Computed values

crystal & system & theory & remark & binding energy of the Ru 3d5/2 photoemission line (zero at the Fermi level, calibrated using one measured line) [eV] & Ru 3d5/2 chemical shift referenced to the substrate's own Ru 3d5/2 line [eV] & initial-state Ru 3d5/2 chemical shift referenced to the substrate signal [eV] & final-state component of the Ru 3d5/2 CLS (referenced to the substrate line) [eV] \\
\hline
bare Ru(0001) surface & surface Ru atom (bonded to H and 9 Ru; level with the adsorbate-free surface's top heavy atom; one of 2 alike) beside the adsorbed product of the step Ru(EtCp)2 → C14H17Ru* + H* (Ru(EtCp)2 dissociates at a C-H bond of an ethyl's CH3), adsorbate coverage of 0.99 per nm² & r2SCAN ΔSCF on r2SCAN+rVV10 geometries & its lab check passed, but had no case like this; the product may have lower forms & 279.65 & -0.34 & -0.28 & -0.06 \\